CHGNet 0.3.0 (machine-learned potential) run on Bi1 In2 Ni4 Sb1 Ti4 (I4̄), -1.5% biaxial strain parallel to (001), zero out-of-plane strain finished: energy relative to the unstrained structure = 7.492 meV atom⁻¹, mean in-plane stress (negative in compression) = -4.563 GPa
r2SCAN+rVV10 run on S1 Sn1 (Cmc2₁), biaxial ε∥ = -1.5%, (001) plane finished: energy relative to the unstrained structure = 2.177 meV atom⁻¹, mean in-plane stress (negative in compression) = -0.941 GPa
MACE-MPA-0 (machine-learned potential) run on Co3CuAl2 (P4mm), +3% biaxial strain in the (001) plane finished: energy relative to the unstrained structure = 7.413 meV atom⁻¹, mean in-plane stress (negative in compression) = 3.388 GPa
PET-OMAD-S (machine-learned potential) run on Ta₂AlC MAX phase, biaxial ε∥ = +2.4%, (101̄0) plane finished: energy relative to the unstrained structure = 18.48 meV atom⁻¹, mean in-plane stress (negative in compression) = 8.341 GPa